DFT results

1. bare W(110), tetrakis(dimethylamido)zirconium adsorbed on a full inhibitor layer of butanethiol (bound by BuSH → C4H9* + S* + ½ H2; 2.7 per nm²), less one molecule per cell,, 1.48 nm² cell: r2SCAN+rVV10 (remark: its electronic state is in doubt) shortest H–W distance between the molecule and the surface (H in the molecule, W in the surface) 2.35 angstrom, vertical distance of the precursor's Zr above the undisturbed layer's highest heavy atom 1.4 angstrom, Bader net charge of the adsorbate -0.02 e
2. alpha-quartz silicon dioxide, complex formed by a magnesium dopant on a silicon site and a carbon dopant on an oxygen site, charge -1, spin 1/2, about C1 symmetry, nucleus: O with 2 Si at 1.59 to 1.63 Å, 2.87 Å from the atom with the most spin: PBEsol on HSE06 geometries Fermi contact hyperfine coupling a_iso of ¹⁷O -20.2 MHz, ¹⁷O anisotropic hfi parameter (A∥ − a)/2 -2.80 MHz, C_Q(¹⁷O) -5.17 MHz, spin density integrated over the atom's Voronoi cell 0.023 electrons
3. one Au atom on free-standing monolayer 1H-MoS2 with one S vacancy in the upper face: RPBE on r2SCAN+rVV10 geometries (remark: not checked against measurements) penetration barrier from above, relative to the landing site 6.13 eV, ΔE‡ for upward passage through the sheet, relative to the landing site on the lower face 4.53 eV
4. gas-phase reaction GaH2(NEt2) → GaH(NEt2) + H: a collision-limit estimate on PBE0-D3(BJ) (remark: not checked against measurements) upper-limit estimate of log10(k_∞ / s⁻¹) at T = 200 °C -19.2, upper-limit estimate of log10(k_∞ / s⁻¹) at T = 300 °C -12.9, upper-limit estimate of log10(k_∞ / s⁻¹) at T = 400 °C -8.4
5. LuSi (Cmcm), off-center Cl on Lu's site: LAK + defect scattering theory (remark: not checked against measurements) orientationally averaged specific residual resistivity (dilute limit) 54.6 μΩ cm per at.%
6. initially bare (100) surface of TiN after N→O exchange of 5.6 per nm², 0.71 nm² supercell: RPBE//r2SCAN+rVV10 work function Φ 2.27 eV, ΔWF vs. unmodified surface -0.36 eV
7. N(CH3)2/IrSi(011), Si-terminated (axes b < a < c), supercell area of 1.57 nm²: r2SCAN+rVV10//rev-vdW-DF2 (remark: not checked against measurements) coverage-dependent average formation energy per adsorbate, θ = 4.4 nm⁻², relative to CH4, NH3 and H2 in the gas phase 0.94 eV, coverage-dependent average formation energy per adsorbate, θ = 5.1 nm⁻², relative to CH4, NH3 and H2 in the gas phase 1.01 eV
8. inward transport of nitrogen atoms at the (111)-oriented platinum surface, θ_N = 2.1 atoms/nm², lowest surface minimum → lowest subsurface minimum ≤ 2.15 Å deep: rev-vdW-DF2 overall classical barrier height (ZPE excluded) 0.86 eV, ΔE_ZPE (transition state minus initial state) -0.01 eV, pre-exponential factor at 300 °C 6.2e+12 s⁻¹
9. YPtSi (#62), at the r2SCAN equilibrium geometry, lattice constants ordered b < a < c: DFT-PBEsol G/A (ballistic) across (111) 0.519 ×10¹⁵ S/m²
10. Rh thermal ALD process [RhCl(CO)2]2/Si2H6 on Rh(111), doses: 10 Pa for 2 s then 100 Pa for 10 s, with 5 s purges: a mean-field microkinetic model on r2SCAN+rVV10//rev-vdW-DF2 (worse than guessing on published processes) (remark: this model missed its lab check; the model has no sink for the precursor's carbon, so any that stays limits growth; some by-products' volatility is assumed; the slab's lower magnetic state isn't used; self-limited growth, with solid Rh5Si3 favoured) net Rh GPC at 200 °C 27 atoms/nm²
11. aqueous cleavage of the Al-N bond of Al(OH)2(H2O)-NHAl(OH)2(H2O) (a cluster model of AlN) by H2O2 (keeping its O-O bond), 3 additional explicit H₂O, etchant at 1 mol L⁻¹, path starting with binding of the new group at the metal center: ωB97M-V/SMD//B3LYP-D4 (remark: this method missed its lab check; the metal has fewer neighbors than in many solids, so may react far more easily than its film; the metal may hold too few waters; ωB97M-V's barriers on metals are below measured ones; forms with a further bridge, which can be much lower, were left out) largest free energy barrier at 25 °C measured from the reactants or any preceding minimum 55.7 kJ/mol, log10 of the pseudo-first-order Eyring rate constant per bond in s⁻¹ at 25 °C and 1 mol/L etchant 3.0
12. beta-trisilicon tetranitride (#176), yttrium dopant on a silicon site, charge +1, spin 1, about Cs symmetry, nucleus: Si with 4 N at 1.69 to 1.78 Å, 1.78 Å from the atom with the most spin: DD-PBE0 on HSE06 geometries spin density integrated over the atom's Voronoi cell -0.003 electrons
13. reaction CH3NH(a) → CH2NH(a) + H(a) on RhSi(011) in the MnP structure with Si termination (axes b < a < c): RPBE//rev-vdW-DF2 (remark: not checked against measurements) reaction energy with each species adsorbed separately 0.88 eV
14. Al (Fm-3m), interstitial He at the intrinsic stacking fault on (111), relative to its lowest site in the bulk: r2SCAN (VASP) (remark: not checked against measurements) site energy at 0.1 Å from the fault center with 1 Al neighbors -0.104 eV, site energy at 1.3 Å from the fault center with 3 Al neighbors -0.295 eV, site energy at 2.7 Å from the fault center with 4 Al neighbors -0.014 eV, site energy at 4.2 Å from the fault center with 4 Al neighbors -0.010 eV, site energy at 12.0 Å from the fault center with 4 Al neighbors 0.078 eV
15. the reactant complex of the gas-phase reaction MoOCl4 + C6H5OH → MoO(OC6H5)Cl3 + HCl, singlet; second reactant: a molecular model of a phenolic hydroxyl; surface modeled: an oxidised carbon mask, or a resist: ωB97M-V//ωB97X-D3(BJ) (remark: not checked against measurements) ΔH(298 K) relative to separated reactants -53.8 kJ/mol
16. gas-phase dissociative electron attachment e⁻ + B(SMe)3 → B(SMe)2⁻ + SMe: CCSD(T)//ωB97X-D3(BJ) (remark: not checked against measurements) E_th (thermochemical, 0 K) 3.20 eV
17. clean Mo(110), reaction HfCl4 → HfCl4* (between the inhibitors) at a full inhibitor layer of trimethoxy(propyl)silane (bound by Si(nPr)(OMe)3 → SiC5H13O2* + CH2O* + ½ H2; 2.0 per nm²), at a gas pressure of 10 Pa, in a 1.54 nm² simulation cell: transition-state theory on optB88-vdW//r2SCAN+rVV10 (remark: not checked against measurements; from a constrained structure, not a true saddle; the inhibitors move aside, over an unknown barrier; the top may be a constrained point on the way into the layer; with estimated vibrations) log10 of the site-normalized net reaction rate in s⁻¹ at 150 °C, with competing channels neglected -1.8, log10 of the site-normalized net reaction rate in s⁻¹ at 250 °C, with competing channels neglected -1.6, log10 of the site-normalized net reaction rate in s⁻¹ at 350 °C, with competing channels neglected -1.4
18. the reaction cyclo[C(C(C)(CH3))CCHC(CH3)(O)CHCH]* → cyclo[C(C(C)(CH2))CCHC(CH3)(O)CHCH]* + H* on Ru(10-11): RPBE//rev-vdW-DF2 activation barrier relative to the adsorbed reactant 0.82 eV
19. gas-phase dissociative ionization e⁻ + Et2O → OEt⁺ (rearranged) + C2H5 + 2 e⁻, parent molecule: diethyl ether: PBE0-D3(BJ)//ωB97X-D3(BJ) E_th (thermochemical, 0 K) 9.77 eV
20. free pair of neutral thallium atoms, spin treatment: unrestricted, state: lowest found: scalar-relativistic ωB97M-V (remark: unlike r2SCAN's) number of unpaired electrons (n_α − n_β) at r = 0.6 Å 4
21. the gas-phase dissociation Ru(acac)⁺ → Ru + acac⁺ (rearranged), acac: acetylacetonato: ωB97M-V//ωB97X-D3(BJ) (remark: not checked against measurements; an atom's spin-orbit lowering may be too small) dissociation energy at 0 K 5.21 eV
22. isolated system of one neutral beryllium atom and one neutral strontium atom, b = 0 trajectory on the lowest electronic state found, as a function of relative translational energy: scalar-relativistic LDA (remark: not checked against measurements) minimum internuclear distance at a collision energy of 1 eV 2.283 angstrom, minimum internuclear distance at a collision energy of 3 eV 1.837 angstrom, minimum internuclear distance at a collision energy of 10 eV 1.383 angstrom, minimum internuclear distance at a collision energy of 30 eV 1.079 angstrom, minimum internuclear distance at a collision energy of 100 eV 0.782 angstrom, minimum internuclear distance at a collision energy of 300 eV 0.541 angstrom
23. InGaZnO4 with an amorphous structure, O atom (bonded to 2 In, 1 Ga and 1 Zn; 2.72 Å from the defect) at an O vacancy holding two H (charge 0; as two H on metals; the missing O was bonded to 1 Ga and 3 Zn; nearest metals Zn at 1.7 Å, Zn at 1.9 Å, Zn at 2.5 Å, Ga at 3.1 Å and In at 3.4 Å): HSE06 on r2SCAN geometries (remark: such values missed their lab check; a learned potential made the glass) ¹⁷O C_Q 2.30 MHz
24. Σ5 (310)[001] symmetric tilt grain boundary in fluorite NiSi2: DFT (r2SCAN) (remark: not checked against measurements; the cut leaves faces that lie above the crystal's plain ones) W_sep 2.39 J/m²
25. amorphous HfO2 with 6.7 OH per nm², reaction [C2H3O2]* + HfCp2Me2 → Me* + [C2H3O2]Hf(C5H5)2Me* (HfCp2Me2 = bis(cyclopentadienyl)dimethylhafnium) at a full inhibitor layer of acetic acid (bound by AcOH + OH* → C2H3O2* + H2O; 6.7 per nm²), less one molecule per cell,, 1.19 nm² cell: HSE06-D3(BJ)//r2SCAN+rVV10 (remark: not checked against measurements; an unconfirmed saddle; one patch of a glass that a learned potential made) transition-state energy relative to the separated reactants 0.82 eV, activation barrier from the adsorbed state 1.59 eV
26. N2 on Si-terminated tetragonal WSi2(112): RPBE//rev-vdW-DF2 (remark: the same calculation in rev-vdW-DF2 missed its lab check) ΔE_ads (negative for stable adsorption) 0.06 eV, formation energy relative to NH3(g) and H2(g) 1.67 eV
27. LiPtIn2 (Fm-3m), r2SCAN structure: LAK + Boltzmann transport with a constant mean free path (remark: the same calculation in r2SCAN missed its lab check) 295 K ordinary Hall coeff. (low field, − for electrons, + for holes) 2.49 ×10⁻¹⁰ m³/C
28. amorphous In-Zn oxide (In:Zn = 1:1), O atom (bonded to 1 In and 3 Zn at 2.00 to 2.08 Å), defect-free, quenched sample 4: r2SCAN with semicore states (remark: such values missed their lab check; a learned potential made the glass) ¹⁷O C_Q 3.47 MHz
29. a-InGaO (In:Ga = 1:5), O atom (bonded to 3 Ga; 2.99 Å from the defect) at an O vacancy holding one H (charge -1; as H on metal; the missing O was bonded to 1 In and 2 Ga; nearest metals Ga at 1.9 Å, In at 2.0 Å, Ga at 2.4 Å, Ga at 3.4 Å and Ga at 3.6 Å): LAK on r2SCAN geometries (remark: such values missed their lab check; a learned potential made the glass; metals trap two of the electrons, and in HSE06 such forms are almost never as stable as charge +1) ¹⁷O C_Q 4.54 MHz
30. hafnium mononitride (#225), tungsten dopant on a hafnium site, element-rich limits at μ_i = μ_i(pure element) or where a vacancy formation energy reaches zero, other compounds neglected: RPBE on r2SCAN geometries (remark: not checked against measurements) solution energy of W under Hf-rich conditions, relative to bulk W 3.10 eV, solution energy of W under N-rich conditions, relative to bulk W 2.33 eV
31. Si0.5Ge0.5(100)-(2×1), one H per dimer atom, with 1.6 HF nm⁻² adsorbed, reaction HF(g) → HF(surface, split or whole), 1.23 nm² supercell: HSE06//r2SCAN+rVV10 (remark: r2SCAN+rVV10 missed its lab check on metals; a rebuilt layer, which a real surface needn't reach; one random arrangement of the alloy) mean differential reaction energy over the range from zero to this coverage -1.04 eV, mean ΔE_rxn from 0.8 nm⁻² up to this coverage -1.18 eV
32. a-InZnO (In:Zn = 1:3), O atom (bonded to 1 In and 3 Zn at 1.91 to 2.24 Å), defect-free quenched configuration #4: HSE06 on r2SCAN geometries (remark: such values missed their lab check; a learned potential made the glass; the sign means little, as η is near 1) ¹⁷O C_Q -2.23 MHz